According to PBEsol, Pd3In4 (space group No. 12) has an E_f of -0.37 eV/atom.
At the PBEsol level, NbRh (space group No. 51) shows an E_f of -0.43 eV/atom.
According to PET-OMat-S (machine-learned potential), UNiGa5 (space group No. 123) (remark: not the ground state) has an E_f of -0.33 eV/atom.
At the r2SCAN+D3(BJ)-ATM level, TiAl7 (space group No. 225) shows an E_f of -0.15 eV/atom.